Simulation summary

rVV10 predicts that C$_8$H$_{18}$As$_2$O$_4$ (No. 12) (pressure: 1 GPa) has an average electron effective mass of 4.11 m0.

r²SCAN predicts that CuLu$_3$O$_6$ (No. 2) (uniaxially strained by +1.5% along [010]) has an average electron effective mass of 1.69 m0.

r2SCAN+rVV10 gives HgAt2 (I-42d) an average electron effective mass of 0.21 m0.

r2SCAN+D3(BJ) gives carbon disulfide (CS$_2$) (No. 60) (pressure: 1.5 GPa) (remark: doubtful) an average electron effective mass of 1.08 m0.

GGA-PBEsol gives Gd2WO6 (I-42m) an average electron effective mass of 2.14 m0.

r2SCAN+rVV10 gives C$_8$H$_7$ClO$_2$Ru (No. 2) (remark: doubtful) an average electron effective mass of 3.10 m0.

rev-vdW-DF2 predicts that copper(I) dicyanamide (CuC$_2$N$_3$) (No. 63) has an average electron effective mass of 0.38 m0.

GGA-PBEsol gives MoV$_2$O$_8$ (No. 35) an average electron effective mass of 0.93 m0.

GGA-PBEsol predicts that AuMgRbTe$_2$ (No. 119) has an average electron effective mass of 0.11 m0.

r²SCAN predicts that orthorhombic bismuth selenide (No. 62) ((001)-plane biaxial strain: +1.5%) has an average electron effective mass of 0.31 m0. Experimentally, unstrained Bi2Se3 (R-3m) has an electron mass of 0.155 m_e.

WC predicts that BaSn3O4 (P-62c) has an average electron effective mass of 0.44 m0.

r²SCAN predicts that barium titanium sulfide (BaTiS$_3$) (No. 156) has an average electron effective mass of 1.04 m0.

r²SCAN gives 2H-strontium nickelate (pressure: 9 GPa) an average electron effective mass of 1.23 m0.

HSE predicts that TaSr$_2$NO$_3$ (No. 71) (pressure: 4 GPa) (remark: doubtful) has an average electron effective mass of 0.28 m0.

GGA-PBEsol predicts that indium disilicate (In$_2$Si$_2$O$_7$) (No. 11) (uniaxial strain ∥ [100]: +1.5%, transverse dimensions constant) has an average electron effective mass of 0.31 m0.

r²SCAN gives MgCu$_2$Sr$_2$O$_2$Se$_2$ (No. 139) (pressure: 8 GPa) an average electron effective mass of 0.25 m0.